Computed values

Crystal  Space group  Case  Method  Surface energy σ [J m-2]
V2Au6AlC (vanadium gold aluminum carbide)  Pm  (001) surface plane, alternative termination  r²SCAN  0.9
Sc-Ni-Pb compound Sc2Ni2Pb  Cmmm  (041) surface plane, nonmagnetic calculation  r²SCAN  1.2